DFT results

Compound  Space group  Functional  Result
K2ZnGeO4  Pca21  r²SCAN  m*h,b 31 m0; c-axis hole mass mh,c 31 m0; hole eff. mass (a direction) 49 m0
BaGeAs2  #15  r2SCAN+rVV10  effective mass of holes normal to the (100) plane 0.62 m0; m*h,b 0.72 m0; c-axis hole mass mh,c 2.2 m0
NaAgBe2Cl6  #15  r²SCAN  hole effective mass at 18 degrees from the direction perpendicular to the bc plane 5.4 m0; m*h,b 20 m0; effective mass of holes at 18° to the c-axis 42 m0
PtSeS  R-3m  r2SCAN+rVV10  mh (∥ ab) 1.2 m0; c-axis hole mass mh,c 0.91 m0
monazite-type CaSO4  #14  r²SCAN  effective mass of holes at 4° to the ab-plane normal 4.1 m0; m*h,b 5.8 m0; hole eff. mass (4° from a) 19 m0
Na2Cu2USe4  #12  r²SCAN  m*h,b 0.45 m0
C16H10N4  C2  r2SCAN+rVV10  hole effective mass along a direction 8° from [10−1] 3.2 m0; m*h,b 3.7 m0; effective mass of holes at 23° to the ab-plane normal 5.2 m0
(O2)BiF6  #2  r2SCAN+rVV10  effective hole mass along a direction 6 degrees from the crystallographic b axis 39 m0
CrO3  #14  r2SCAN+rVV10  m*h (∥ [101]) 9.6 m0; hole effective mass along a direction 15° from [10−1] 16 m0; m*h,b 25 m0
Cu2ZnSiSeS3  #8  r²SCAN  m*h,b 0.68 m0; effective mass of holes at 7° to the ab-plane normal 0.95 m0; hole eff. mass (7° from a) 1.7 m0
SrGa2P2  P21/c  r²SCAN  hole effective mass along a direction 12° from [10−1] 0.77 m0; m*h,b 0.87 m0; hole effective mass along a direction 11° from [101] 0.98 m0
LaTeBr  Pnma  r2SCAN+rVV10  c-axis hole mass mh,c 0.36 m0; m*h,b 1.0 m0; hole eff. mass (a direction) 1.9 m0
YCrO4F  #12  r²SCAN  effective mass of holes at 4° to the c-axis 3.3 m0; hole effective mass at 4 degrees from the direction perpendicular to the bc plane 14 m0
NaCoBr3  #40  r2SCAN+U+rVV10  hole eff. mass (a direction) 0.96 m0; c-axis hole mass mh,c 19 m0
NiPuBr6  #12  r2SCAN+U+rVV10  hole effective mass along a direction 7° from [10−1] 1.5 m0; hole effective mass along a direction 7° from [101] 6.3 m0; m*h,b 9.1 m0
Ag2CoPdF6  #2  r2SCAN+U  hole eff. mass (4° from a) 3.2 m0; effective mass of holes at 19° to the ab-plane normal 9.3 m0; effective hole mass along a direction 19 degrees from the crystallographic b axis 20 m0
T-La2CuO4  #139  r²SCAN  mh (∥ ab) 1.1 m0; c-axis hole mass mh,c 3.2 m0
HoZnPO  #166  r²SCAN  mh (∥ ab) 0.33 m0; c-axis hole mass mh,c 4.4 m0
C17H13NO5  #2  r2SCAN+rVV10  effective hole mass along a direction 2 degrees from the crystallographic b axis 6.4 m0
C12H18BBrN3P  #2  r2SCAN+rVV10  hole eff. mass (4° from a) 19 m0
CaMgB14  #74  r²SCAN  c-axis hole mass mh,c 0.82 m0; m*h,b 1.0 m0; hole eff. mass (a direction) 2.4 m0
Na3NdTb2Se6  #12  r2SCAN+rVV10  hole eff. mass (a direction) 0.77 m0; m*h,b 0.78 m0; effective hole mass along the ab-plane normal 1.5 m0
LaYO3  Ibca  r²SCAN  c-axis hole mass mh,c 3.8 m0; hole eff. mass (a direction) 6.6 m0; m*h,b 9.4 m0
AgMo3O4(PO4)3  #2  r2SCAN+U  hole effective mass at 30 degrees from the direction perpendicular to the bc plane 31 m0; mh* (29° from b*) 49 m0